compound, case, theory, remark, share of the named motion in the band [%]
α-cristobalite SiO2(101) with 4.9 single silanols per nm², "band of the torsion of OH bonded to Si (mixed with the bend of OH bonded to Hf; 2 modes per cell) at the reacting site after the step Hf-O-H* + SiCl4 → Hf-O-SiCl3* + HCl (earlier: HfCl4 binds at O-H and loses Cl as HCl, then H2O replaces the grafted group's Cl with OH, releasing HCl (three times)), 1.6 nm² cell", r²SCAN+rVV10, the product may have lower forms, 61